Computed values

With r2SCAN, we obtain for Fe3Ni6Zn intermetallic (P21/m, #11) a net magnetization of 1.24 μB/atom.

Calculations on ordered Mg0.5Hg0.5Te (P-4m2, #115) with G0W0 with spin-orbit coupling yield a calculated band gap of 1.46 eV.

With r2SCAN, we obtain for Hf6CN2(100) surface (C2/m, #12) a work function φ of 3.48 eV.

Calculations on Ti3Pd12Cd intermetallic (P4/mmm, #123) with BEEF-vdW yield an atomic volume of 15.8 Å³ per atom.

With HSE06, we obtain for MgZrN2 (R-3m) an n-type Fermi surface complexity factor N_v*K* from HSE06 of 4.1, a HSE06 electron effective mass along the lightest direction of 0.37 m_e, an effective mass m* of electrons along the axis of largest mass from the HSE06 hybrid functional of 0.39 m_e, an assured Fermi surface complexity factor for electrons from HSE06 of 4.1, an assured conduction-band density of states effective mass at the HSE06 level of 0.97 m_e and a smallest HSE06 direct gap between the first and second conduction bands near the band edge (up to 5 eV) of 4.31 eV.

With r2SCAN+U, we obtain for MgNi15Si8O32 (C2/m, #12) a compression modulus of 223 GPa.

Calculations on terbium bismuth telluride (Tb4Bi3Te) (I4/mmm, #139) with r2SCAN+rVV10 yield a theoretical density of 9.44 g/cm3, a decomposition energy (negative if stable) of -1 meV atom⁻¹ and a DOS at E_F of 0.25 per eV per atom.

Calculations on RbTlO (C2/m) with r2SCAN+rVV10 yield an atomic volume of 24.8 Å³ per atom.